| formula | space group | system | functional | result |
|---|---|---|---|---|
| monoclinic HfO2 | P21/c | Ti on Hf's site next to interstitial F, charge -2, spin 1/2, about C1 symmetry, nucleus: F with 3 Hf at 2.19 to 2.37 Å and 5 O at 2.28 to 2.52 Å, part of the defect, 3.25 Å from the atom with the most spin | HSE06 | net spin on the atom (in its Voronoi cell) 0.003 electrons; net p spin on the atom (in its PAW sphere) 0.001 electrons |
| hydroxylated α-cristobalite SiO2(101) (single silanols, 4.9 OH/nm²) | - | C atom (in a molecule with no bond to the surface; bonded to H and 2 C; one of 2 alike) of intact adsorbed Ni(acac)2, coverage 0.61 × 10¹⁴ cm⁻² | r²SCAN+rVV10 | bond length C-H 1.08 Å; bond length C-C 1.39 Å; height above the adsorbate-free surface's top heavy atom 2.0 Å |